First-principles data

1. SnPt2STe4Se [#8], shear strain of +4.5% between the [001] and [010] directions: SG4 average DOS within approximately ±0.2 eV of the Fermi level 0.208 states/eV per atom
2. Co2Cu [#164]: DFT (LDA) average DOS within approximately ±0.2 eV of the Fermi level 0.874 states/eV per atom, average electron speed at the Fermi level 3.266 10⁵ m/s, degree of spin polarisation around EF -60.41 %, largest single-site spin moment (m_max) 1.548 Bohr magnetons